When Y4Ga5Si2 (space group P2/m) is calculated with r²SCAN, the number of electrons in occupied 4d states per Y atom is 2.1, the occupied Y 4d band centre relative to EF is -2.08 eV, the number of electrons in occupied 4s states per Ga atom is 1.1, the occupied Ga 4s band centre relative to EF is -6.34 eV, the number of electrons in occupied 4p states per Ga atom is 2.2 and the occupied Ga 4p band centre relative to EF is -2.65 eV. We ran r²SCAN on La2InN3 (space group C2/c) and found that its number of electrons in occupied 5p states per In atom is 1.2, its occupied In 5p band centre relative to the VBM is -3.68 eV, its number of electrons in occupied 2p states per N atom is 4.0 and its occupied N 2p band centre relative to the VBM is -1.38 eV. When Ba2(ClO2)4·7H2O (space group C2/c) is calculated with r2SCAN+rVV10, the number of electrons in occupied 2p states per O atom is 4.8 and the occupied O 2p band centre relative to the VBM is -4.49 eV. When CrIr2Zn2 (space group I4/mmm) is calculated with r²SCAN, the number of electrons in occupied 3d states per Cr atom is 4.9, the occupied Cr 3d band centre relative to EF is -2.46 eV, the number of electrons in occupied 5d states per Ir atom is 8.2, the occupied Ir 5d band centre relative to EF is -3.19 eV, the number of electrons in occupied 3d states per Zn atom is 10 and the occupied Zn 3d band centre relative to EF is -7.65 eV.